DFT results

DFT (r2SCAN) predicts that FeNi5Ge3(10-12) [P6_3/mcm, #193] has a work function of 4.54 eV.